Calculated properties

According to RPBE, Co at the Σ17 (410)[001] symmetric tilt grain boundary in fcc Cu (solute coverage 1.26 atoms/nm²) (remark: the same calculation in r2SCAN missed its lab check; the functionals disagree on the sign) has a most negative segregation energy among the sites, from the most stable site in bulk Cu (negative = attractive) of 0.07 eV.